{"compound": "Ti8SnSi15O48", "space_group": "P1", "method": "r2SCAN", "net moment [μB/atom]": 0.00}
{"compound": "Mg2V4B9", "space_group": "R-3m", "method": "r2SCAN", "net moment [μB/atom]": 0.00}
{"compound": "NaLi7Zn4Ge4Se8S8", "space_group": "P1", "method": "r2SCAN+rVV10", "net moment [μB/atom]": 0.00}
{"compound": "NaLi3Mg4Sb4O16", "space_group": "C2", "method": "r2SCAN", "net moment [μB/atom]": 0.00}
{"compound": "bcc chromium", "method": "r2SCAN", "net moment [μB/atom]": 0.00}
{"compound": "Sr4PaN4", "space_group": "C2/m", "method": "r2SCAN+rVV10", "net moment [μB/atom]": 0.00}
{"compound": "CsZn4As3", "space_group": "P4/mmm", "method": "r2SCAN", "net moment [μB/atom]": 0.00}
{"compound": "AuAl", "space_group": "P4/nmm", "method": "r2SCAN", "net moment [μB/atom]": 0.00}
{"compound": "Pb2Bi25ThAsSe27", "space_group": "Cm", "method": "r2SCAN+rVV10", "net moment [μB/atom]": 0.00}
{"compound": "Sc2Ti3CN4", "space_group": "Cmcm", "method": "r2SCAN", "net moment [μB/atom]": 0.00}
{"compound": "BeAl4GeN6", "space_group": "P21", "method": "HSEsol", "net moment [μB/atom]": 0.00}
{"compound": "Cs2TeO4", "space_group": "Pnma", "method": "r2SCAN", "net moment [μB/atom]": 0.00}
{"compound": "Ga2Hf5N3", "space_group": "R-3m", "method": "r2SCAN", "net moment [μB/atom]": 0.00}
{"compound": "Hf7TeO16", "space_group": "P1", "method": "r2SCAN", "net moment [μB/atom]": 0.00}
{"compound": "Ge2Ta2O7", "space_group": "Cmc21", "method": "r2SCAN+rVV10", "net moment [μB/atom]": 0.00}
{"compound": "ZrCo4B4", "space_group": "P42/n", "method": "r2SCAN", "net moment [μB/atom]": 0.00}